* gas-phase formation of SiH₂Cl₂ and SiCl(CH₃)₃ from SiHCl₃ and SiH(CH₃)₃ via ligand exchange: PBE0-D3(BJ)//ωB97X-D3(BJ) (remark: not checked against measurements) reaction enthalpy at 298 K -20.7 kJ/mol
* gas-phase reaction IrI2 → IrI + I: a collision-limit estimate on ωB97M-V//PBE0-D3(BJ) (remark: not checked against measurements; spin-orbit coupling is treated only roughly) log10 of an upper bound on the high-pressure rate constant in s⁻¹ (200 °C) -12.0, log10 of an upper bound on the high-pressure rate constant in s⁻¹ (300 °C) -7.0, log10 of an upper bound on the high-pressure rate constant in s⁻¹ (400 °C) -3.5
* Mo at the (112̄3)[11̄00] symmetric tilt grain boundary of hcp Ru, Γ = 1/0.83 atoms/nm²: PBEsol (remark: only its sign in r2SCAN was checked against measurements) Rice-Wang change in the work of separation per solute atom (negative if embrittling) (solute at its most stable site on either fracture surface) 0.06 eV
* non-polar orthorhombic (Pbcn) Hf0.5Zr0.5O2 with Pb on 3.12% of the cation sites and compensating vacancies on 1.56% of the O sites, stress-free, one quasi-random Zr16Hf15PbO63 cell: r²SCAN+rVV10 (remark: not checked against measurements) shortest edge of the pseudocubic cell 4.977 Å, middle edge of the pseudocubic cell 5.200 Å, longest edge of the pseudocubic cell 5.657 Å
* MnP-type NiSi(010) / 4 atomic planes of hcp Ti(0001) / MnP-type NiSi(010) junction, bottom-up layer order, 1:4:1 surface meshes in the common cell, largest strain 3.4%, in-plane misorientation of close-packed rows 13° between layers 1 and 2 and 13° between layers 2 and 3: r²SCAN + Landauer transport (remark: this method missed its lab check on sharp joins of pure metals; an idealized interface; a layer is distorted or partly rebuilt) specific resistance 5.54 fΩ m², mean electron reflection probability 76.4 %, Landauer conductance per area 0.1378 ×10¹⁵ S/m²
* gas-phase dissociative electron attachment e⁻ + pyrrolidine → NC4H8 + H⁻: r²SCAN-D4//ωB97X-D3(BJ) (remark: not checked against measurements) thermochemical threshold energy at 0 K 2.90 eV
* non-crystalline SiO₂ with 4.1 surface OH groups per square nanometer, reaction O-[C4H12NSi]* + AlMe2(OiPr) → O-AlMe(OiPr)* + [C4H12NSi]Me (AlMe2(OiPr) = isopropoxodimethylaluminium) at a full inhibitor layer of bis(dimethylamino)dimethylsilane (bound by SiMe2(NMe2)2 + H* → SiC4H12N* + C2H7N; 2.1 per nm²), in-plane cell area 1.45 nm², pressure of the gas 10 Pa: transition-state theory on optB88-vdW//r²SCAN+rVV10 (remark: not checked against measurements; one patch of a glass that a learned potential made; the slab has a lower form; with estimated vibrations) log10 of the rate constant of the reaction from the adsorbed state in s⁻¹ (250 °C) -6.7
* β-Ga₂O₃ (space group C2/m) doped with 6.3×10²⁰ cm⁻³ F substituting for 1.11% of the O, r2SCAN cell dimensions of the dopant-free crystal, periodic neutral dopants, site 3-fold coordinated by Ga (1 of these tetrahedral), local point group m, spin-orbit effects excluded: LAK on r²SCAN geometries (remark: not checked against measurements; another form is close in energy, and other methods may prefer it) Fermi level above the conduction band edge (undoped host with as many electrons in jellium) 0.820 eV
* MoO(HCl)(NH)Cl₃/β-Mo₂N(001) (mixed Mo/N termination): rev-vdW-DF2 (remark: this method missed its lab check; some starts fell apart, so it may be short-lived) formation energy (against Mo(s), HCl(g), NH3(g), H2O(g) and H2(g)) -5.24 eV
* PtSi (space group Pnma), freestanding 0.74-nm-diameter nanowire oriented along the [100] direction, 16 atoms/cell, cell formula Pt₈Si₈: RPBE on rescaled r²SCAN geometries (remark: partly reconstructed from the ideal cut) density of states at the Fermi level (broadened, with the Fermi level inside its gap) 0.330 states/(eV atom)
* monoclinic HfO₂ (space group P2₁/c), oxygen–hafnium divacancy, charge -1, spin 1/2, on the O site with 3 Hf at a mean 2.08 Å, about C1 symmetry, nucleus: O with 3 Hf at 2.04 to 2.11 Å, 2.55 Å from the atom with the most spin: PBEsol on HSE06 geometries (remark: this charge is never the stable one; the sign means little, as η is near 1) quadrupole coupling eQVzz/h of ¹⁷O -0.71 MHz
* non-crystalline TiO₂ with 4.1 surface OH groups per square nanometer, reaction Mo(NtBu)2(NMe2)2 → Mo(NtBu)2(NMe2)* + NMe2* (Mo(NtBu)2(NMe2)2 = bis(tert-butylimido)bis(dimethylamido)molybdenum), surface cell area 1.46 nm²: rev-vdW-DF2//r²SCAN+rVV10 (remark: r2SCAN+rVV10 missed its lab check on barriers; a higher saddle may lie on the way; a lower path may exist; one patch of a glass that a learned potential made; the saddle covers only part of the step; the saddle may be that of another motion) activation barrier (from the adsorbed state) 0.35 eV, transition-state energy (relative to the separated reactants) -1.06 eV
* amorphous Ga-Zn oxide (Ga:Zn = 1:2), Ga atom (bonded to 4 O; 3.00 Å from the defect) at interstitial H (charge -1; as a hydroxyl; nearest metals Zn at 2.4 Å, Ga at 2.5 Å, Zn at 2.5 Å, Zn at 2.5 Å and Ga at 3.0 Å): HSE06 on r²SCAN geometries (remark: such values missed their lab check; a learned potential made the glass; metals trap two of the electrons, and in HSE06 such forms are almost never as stable as charge +1; the sign means little, as η is near 1) quadrupole coupling C_Q of ⁷¹Ga 10.6 MHz
* C54 TiSi₂ (space group Fddd), Ge-on-Si substitution: PBEsol (remark: not checked against measurements) relaxation volume 2.5 Å³, slope of the formation energy with tensile biaxial strain in the (001) plane -42 meV/%, slope of the formation energy with tensile strain under uniaxial stress along [100] -20 meV/%
* WSi₂(310) surface, C11b structure, unreconstructed, vicinal to (110): PBEsol (remark: not checked against measurements) surface energy 2.84 J/m²
* reaction Mo((CH3)3CN)2(N(CH3)2)2* → Mo(CH3C(CH2)(CH3)N)((CH3)3CN)(N(CH3)2)2* + H* on Mo(110) precovered with 1.1 (CH3)3CN per nm², supercell area of 1.75 nm²: RPBE//rev-vdW-DF2 (remark: an adsorbed state may be short-lived; the reactant is unbound in this method, so this means little) activation barrier from the adsorbed reactant 0.96 eV